Simulation summary

Within r2SCAN with spin–orbit coupling, CB electrons in NaCl-type LuBi (remark: The undoped crystal's own electrons and holes change the coefficient by 10 μV/K or more up to 10²¹ per cm³ at 300 K, up to 10²¹ at 600 K and up to 10²¹ at 900 K, and the second set's often at heavier doping and lower temperature too. Those values hang on the overlap, and on giving electrons and holes the same relaxation time. r2SCAN can close a real gap. HSE06 gives these bands no gap) is found to have a largest ratio of power factor to scattering time at 300 K of 1.2 ×10¹⁰ W/(m K² s), a largest ratio of power factor to scattering time at 600 K of 4.7 ×10¹⁰ W/(m K² s) and a largest ratio of power factor to scattering time at 900 K of 10 ×10¹⁰ W/(m K² s).

Electrons in Cu2CdSiSeS3 (Cm) was studied in r2SCAN with spin–orbit coupling, where its maximum power factor divided by relaxation time at 600 K with a Seebeck coefficient magnitude of at least 100 μV/K equals 4.8 ×10¹⁰ W/(m K² s) and its maximum power factor divided by relaxation time at 900 K with a Seebeck coefficient magnitude of at least 100 μV/K equals 9.6 ×10¹⁰ W/(m K² s).